{"compound": "Mg3Cd4S6Se", "space_group": "Cm, no. 8", "system": "point defect Bi_S (site 2 of 6), 1 in every 12 substituted", "method": "BLYP", "calculated E_LUMO − E_HOMO [eV]": 0.189}
{"compound": "ZnV2O4", "space_group": "R3m, no. 160", "method": "HSE06 hybrid DFT", "calculated E_LUMO − E_HOMO [eV]": 2.194, "max. atomic spin moment m_s [μ_B]": 1.903, "measured": "ZnV2O4 (spinel): ordered moment 0.6 μB (for V, approximate, below Néel temperature)"}